Simulation summary

Task: estimate the PBEsol ΔSCF on HSE06 geometries result for a Si atom (bonded to 4 O at 1.60 to 1.62 Å; 6.0 Å into the amorphous SiO2 from the interface) in a stack of SiO₂ film on the Si(001) substrate in model 4 (remark: atoms' shifts narrowly missed their lab check; one small model of the interface; the frozen core made Si's shifts 12% too large in test molecules; includes this model's interface dipole).
Answer: Si 2p BE shift (reference: mean Si⁰ peak position inside the Si layer) 3.67 eV, initial-state contribution to the Si 2p core-level shift relative to the mean line inside the Si 1.29 eV and ΔBE(Si 2p) from final-state screening (vs. silicon interior average) 2.38 eV